According to r2SCAN, a chlorine interstitial defect (Clᵢ) in YAG (Al₅O₁₂Y₃) (remark: this charge state isn't settled) has a shortest Cl–O bond length, q = +3 of 1.64 Å, a shortest Cl–O bond length, q = +1 of 1.70 Å and a shortest Cl–Al bond length, q = 0 of 2.17 Å. At the r2SCAN level, a chlorine interstitial defect (Clᵢ) in rhombohedral LiNbO₃ (R3c) (remark: the guest may have taken a host atom's site) shows a shortest Cl–O bond length, q = +3 of 1.63 Å and a shortest Cl–O bond length, q = +1 of 1.76 Å. According to DD-RSH-CAM, a chlorine interstitial defect (Clᵢ) in bixbyite Dy₂O₃ has a shortest Cl–O bond length, q = +1 of 1.77 Å.